First-principles data

LC-ωPBE-D3(BJ)/SMD//B3LYP-D4 with no outer waters gives the reaction [NbF5(H2O)2] + F⁻ ⇌ [NbF6]⁻ + 2 H2O in aqueous solution (remark: the same calculation in ωB97M-V/SMD missed its lab check; the method's mean absolute error on like measurements is 8.8 log units) a log10 of the association constant at 25 °C of 27.4.

PBE0-D3(BJ)/SMD//B3LYP-D4 with 12 explicit outer waters predicts that [Fe(H2O)6]³⁺(aq) + NO3⁻(aq) ⇌ [Fe(NO3)(H2O)5]²⁺(aq) + H2O (ligand, in any protonation state: nitrate) (remark: the same calculation in ωB97M-V/SMD missed its lab check; the method's mean absolute error on like measurements is 2.2 log units) has a log10 of the association constant at 25 °C of -0.8.

r²SCAN-D4/SMD//B3LYP-D4 with no outer waters predicts that [Al(H2O)6]³⁺(aq) + C7H3NO4²⁻(aq) ⇌ [Al(C7H3NO4)(H2O)3]⁺(aq) + 3 H2O (ligand, in any protonation state: dipicolinate) (remark: the same calculation in ωB97M-V/SMD missed its lab check; the method's mean absolute error on like measurements is 8.8 log units) has a log10 of the association constant at 25 °C of 27.8.

PBE0-D3(BJ)/SMD//B3LYP-D4 with 12 explicit outer waters predicts that [Ga(H2O)6]³⁺(aq) + H2PO4⁻(aq) ⇌ [Ga(H2PO4)(H2O)5]²⁺(aq) + H2O (ligand, in any protonation state: phosphate) (remark: the same calculation in ωB97M-V/SMD missed its lab check; the method's mean absolute error on like measurements is 2.2 log units) has a log10 of the association constant at 25 °C of 3.8.

ωB97M-V/C-PCM//B3LYP-D4 with no outer waters gives the aqueous equilibrium [Cu(H2O)4]⁺ + C6H5N3 ⇌ [Cu(C6H5N3)(H2O)2]⁺ + 2 H2O (ligand, in any protonation state: benzotriazole) (remark: the same calculation in ωB97M-V/SMD missed its lab check) a log10 of the association constant at 25 °C of 4.4.

ωB97M-V/C-PCM//B3LYP-D4 with no outer waters predicts that the aqueous equilibrium [Ru(NH3)2(H2O)4]²⁺ + NH3 ⇌ [Ru(NH3)3(H2O)3]²⁺ + H2O (remark: the same calculation in ωB97M-V/SMD missed its lab check) has a log10 of the association constant at 25 °C of 8.4.

ωB97M-V/C-PCM//B3LYP-D4 with no outer waters predicts that ligand substitution in water ([Cu(H2O)4]⁺ + C2H2O2S²⁻ ⇄ [Cu(C2H2O2S)(H2O)2]⁻ + 2 H2O) (ligand, in any protonation state: thioglycolate) (remark: the same calculation in ωB97M-V/SMD missed its lab check) has a log10 of the association constant at 25 °C of 20.3.

ωB97M-V/C-PCM//B3LYP-D4 with no outer waters gives the aqueous equilibrium [PbCl3]⁻ + Cl⁻ + H2O ⇌ [PbCl4(H2O)]²⁻ (remark: the same calculation in ωB97M-V/SMD missed its lab check) a log10 of the association constant at 25 °C of -2.6.

r²SCAN-D4/SMD//B3LYP-D4 with 12 explicit outer waters gives the ligand substitution reaction [Cr(H2O)6]³⁺ + C3H4N2 → [Cr(C3H4N2)(H2O)5]³⁺ + H2O in water (ligand, in any protonation state: imidazole) (remark: the same calculation in ωB97M-V/SMD missed its lab check; the method's mean absolute error on like measurements is 1.9 log units) a log10 of the association constant at 25 °C of 4.7.

ωB97M-V/SMD//B3LYP-D4 with 12 explicit outer waters predicts that the reaction of [Zn(H2O)6]²⁺ with C2H2N3⁻ in water to give [Zn(C2H2N3)(H2O)5]⁺ and H2O (ligand, in any protonation state: 1,2,4-triazole) (remark: this method missed its lab check; the method's mean absolute error on like measurements is 1.8 log units) has a log10 of the association constant at 25 °C of 4.9 and a standard Gibbs free energy of reaction at 25 °C of -28.2 kJ mol⁻¹.

ωB97M-V/SMD//B3LYP-D4 with 12 explicit outer waters gives the complexation equilibrium [Zn(H2O)6]²⁺ + F⁻ ⇌ [ZnF(H2O)5]⁺ + H2O in water (remark: this method missed its lab check; the method's mean absolute error on like measurements is 1.8 log units) a log10 of the association constant at 25 °C of 2.6 and a standard Gibbs free energy of reaction at 25 °C of -14.9 kJ mol⁻¹.

PBE0-D3(BJ)/SMD//B3LYP-D4 with 12 explicit outer waters gives the complexation equilibrium [TiCl2(H2O)4]²⁺ + Cl⁻ ⇌ [TiCl3(H2O)3]⁺ + H2O in water (remark: the same calculation in ωB97M-V/SMD missed its lab check; the method's mean absolute error on like measurements is 2.2 log units) a log10 of the association constant at 25 °C of 1.5.

r²SCAN-D4/SMD//B3LYP-D4 with 12 explicit outer waters predicts that the ligand exchange reaction [Pb(NH3)4(H2O)]²⁺ + NH3 → [Pb(NH3)5]²⁺ + H2O in water (remark: the same calculation in ωB97M-V/SMD missed its lab check; the method's mean absolute error on like measurements is 1.9 log units) has a log10 of the association constant at 25 °C of 1.3.

PBE0-D3(BJ)/SMD//B3LYP-D4 with 12 explicit outer waters gives the reaction of [Ni(H2O)6]²⁺ with C2F3O2⁻ in water to give [Ni(C2F3O2)(H2O)5]⁺ and H2O (ligand, in any protonation state: trifluoroacetate) (remark: the same calculation in ωB97M-V/SMD missed its lab check; the method's mean absolute error on like measurements is 2.2 log units) a log10 of the association constant at 25 °C of 3.8.

ωB97M-V/SMD//B3LYP-D4 with 12 explicit outer waters predicts that the aqueous equilibrium [Zn(H2O)6]²⁺ + C10H12N2O8⁴⁻ ⇌ [Zn(C10H12N2O8)]²⁻ + 6 H2O (ligand, in any protonation state: ethylenediaminetetraacetate) (remark: this method missed its lab check; the method's mean absolute error on like measurements is 1.8 log units) has a log10 of the association constant at 25 °C of 30.1 and a standard Gibbs free energy of reaction at 25 °C of -171.9 kJ mol⁻¹.

r²SCAN-D4/SMD//B3LYP-D4 with 12 explicit outer waters gives [In(H2O)6]³⁺(aq) + C2H2N3⁻(aq) ⇌ [In(C2H3N3)(OH)(H2O)4]²⁺(aq) + H2O (ligand, in any protonation state: 1,2,3-triazole) (remark: the same calculation in ωB97M-V/SMD missed its lab check; the method's mean absolute error on like measurements is 1.9 log units) a log10 of the association constant at 25 °C of 7.5.

PBE0-D3(BJ)/SMD//B3LYP-D4 with no outer waters gives the ligand-exchange equilibrium [Fe(H2O)6]³⁺ + C2H3O3⁻ ⇄ [Fe(C2H3O3)(H2O)4]²⁺ + 2 H2O in aqueous medium (ligand, in any protonation state: glycolate) (remark: the same calculation in ωB97M-V/SMD missed its lab check; the method's mean absolute error on like measurements is 8.8 log units) a log10 of the association constant at 25 °C of 14.7.

PBE0-D3(BJ)/SMD//B3LYP-D4 with no outer waters gives the formation of [Ca(C6H5O7)(H2O)5]⁻ from [Ca(H2O)9]²⁺ and C6H5O7³⁻ with release of 4 H2O in aqueous solution (ligand, in any protonation state: citrate) (remark: the same calculation in ωB97M-V/SMD missed its lab check; the method's mean absolute error on like measurements is 8.8 log units) a log10 of the association constant at 25 °C of 17.8.

ωB97M-V/SMD//B3LYP-D4 with 12 explicit outer waters gives aqueous complex formation ([Cu(H2O)6]^2+ + C2H3N4^- = [Cu(C2H4N4)(OH)(H2O)3]^+ + 2 H2O) (ligand, in any protonation state: 3-amino-1,2,4-triazole) (remark: this method missed its lab check; the method's mean absolute error on like measurements is 1.8 log units) a log10 of the association constant at 25 °C of 9.0 and a standard Gibbs free energy of reaction at 25 °C of -51.3 kJ mol⁻¹.

ωB97M-V/SMD//B3LYP-D4 with 12 explicit outer waters plus a DLPNO-CCSD(T) correction found without them gives the formation of [PbCl2(H2O)] from [PbCl(H2O)3]⁺ and Cl⁻ in aqueous solution with release of 2 H2O (remark: the same calculation in ωB97M-V/SMD missed its lab check; the method's mean absolute error on like measurements is 2.3 log units) a log10 of the association constant at 25 °C of -0.7.

PBE0-D3(BJ)/SMD//B3LYP-D4 with 12 explicit outer waters predicts that the binding of F⁻ to [RuF5(H2O)]²⁻ in water to give [RuF6]³⁻ and H2O (remark: the same calculation in ωB97M-V/SMD missed its lab check; the method's mean absolute error on like measurements is 2.2 log units) has a log10 of the association constant at 25 °C of -5.7.

LC-ωPBE-D3(BJ)/SMD//B3LYP-D4 with no outer waters predicts that the ligand-exchange equilibrium [Sc(H2O)7]³⁺ + HO2⁻ ⇄ [Sc(HO2)(H2O)5]²⁺ + 2 H2O in aqueous medium (ligand, in any protonation state: peroxide) (remark: the same calculation in ωB97M-V/SMD missed its lab check; the method's mean absolute error on like measurements is 8.8 log units) has a log10 of the association constant at 25 °C of 24.0.

r²SCAN-D4/SMD//B3LYP-D4 with no outer waters predicts that the aqueous equilibrium [Al(H2O)6]³⁺ + H3SiO4⁻ ⇌ [Al(H3SiO4)(H2O)5]²⁺ + H2O (ligand, in any protonation state: silicate) (remark: the same calculation in ωB97M-V/SMD missed its lab check; the method's mean absolute error on like measurements is 8.8 log units) has a log10 of the association constant at 25 °C of 20.2.

PBE0-D3(BJ)/SMD//B3LYP-D4 with no outer waters predicts that ligand substitution in water ([Ga(C6H4O2)(H2O)4]⁺ + C6H4O2²⁻ ⇄ [Ga(C6H4O2)2(H2O)]⁻ + 3 H2O) (ligand, in any protonation state: catecholate) (remark: the same calculation in ωB97M-V/SMD missed its lab check; the method's mean absolute error on like measurements is 8.8 log units) has a log10 of the association constant at 25 °C of 35.1.

r²SCAN-D4/SMD//B3LYP-D4 with no outer waters gives the ligand substitution reaction [In(H2O)6]³⁺ + C2H3N3 → [In(C2H3N3)(H2O)5]³⁺ + H2O in water (ligand, in any protonation state: 1,2,3-triazole) (remark: the same calculation in ωB97M-V/SMD missed its lab check; the method's mean absolute error on like measurements is 8.8 log units) a log10 of the association constant at 25 °C of 1.9.

ωB97M-V/SMD//B3LYP-D4 with 12 explicit outer waters gives the aqueous equilibrium [Sc(H2O)7]³⁺ + NH3 ⇌ [Sc(NH3)(H2O)7]³⁺ (remark: this method missed its lab check; the method's mean absolute error on like measurements is 1.8 log units) a log10 of the association constant at 25 °C of 2.2 and a standard Gibbs free energy of reaction at 25 °C of -12.6 kJ mol⁻¹.

r²SCAN-D4/SMD//B3LYP-D4 with 12 explicit outer waters predicts that SO3²⁻ binding to [Al(H2O)6]³⁺ in water to give [Al(SO3)(H2O)5]⁺ with release of H2O (ligand, in any protonation state: sulfite) (remark: the same calculation in ωB97M-V/SMD missed its lab check; the method's mean absolute error on like measurements is 1.9 log units) has a log10 of the association constant at 25 °C of 9.1.

PBE0-D3(BJ)/SMD//B3LYP-D4 with no outer waters gives [Co(H2O)6]3+ + F- = [CoF(H2O)5]2+ + H2O (aqueous) (remark: the same calculation in ωB97M-V/SMD missed its lab check; the method's mean absolute error on like measurements is 8.8 log units) a log10 of the association constant at 25 °C of 22.7.

ωB97M-V/SMD//B3LYP-D4 with 12 explicit outer waters plus a DLPNO-CCSD(T) correction found without them predicts that the displacement of one H2O from [Pt(H2O)4]²⁺(aq) by SO4²⁻(aq) to form [Pt(SO4)(H2O)3](aq) (ligand, in any protonation state: sulfate) (remark: the same calculation in ωB97M-V/SMD missed its lab check; the method's mean absolute error on like measurements is 2.3 log units) has a log10 of the association constant at 25 °C of 5.9.

ωB97M-V/SMD//B3LYP-D4 with no outer waters gives the formation of [PtCl3(H2O)]⁻ from [PtCl2(H2O)2] and Cl⁻ in water with release of H2O (remark: this method missed its lab check; the method's mean absolute error on like measurements is 8.1 log units) a log10 of the association constant at 25 °C of 11.0 and a standard Gibbs free energy of reaction at 25 °C of -62.9 kJ mol⁻¹.

r²SCAN-D4/SMD//B3LYP-D4 with no outer waters predicts that the complexation reaction [Cu(NO3)(H2O)3] + NO3⁻ → [Cu(NO3)2(H2O)2]⁻ + H2O in water (ligand, in any protonation state: nitrate) (remark: the same calculation in ωB97M-V/SMD missed its lab check; the method's mean absolute error on like measurements is 8.8 log units) has a log10 of the association constant at 25 °C of 1.7.

r²SCAN-D4/SMD//B3LYP-D4 with no outer waters gives ligand exchange in water ([Cu(H3SiO4)(H2O)5]⁺ + H3SiO4⁻ ⇄ [Cu(H3SiO4)2(H2O)4] + H2O) (ligand, in any protonation state: silicate) (remark: the same calculation in ωB97M-V/SMD missed its lab check; the method's mean absolute error on like measurements is 8.8 log units) a log10 of the association constant at 25 °C of 9.4.